Computed values

With DFT (r2SCAN), we obtain for Al2(CN2)C in P-4m2 a volume of 12 Å³/atom.
Calculations on Ga<sub>5</sub>O<sub>12</sub>Sc<sub>3</sub> in Ia-3d with HSE06+D3 yield a volume of 10 Å³/atom.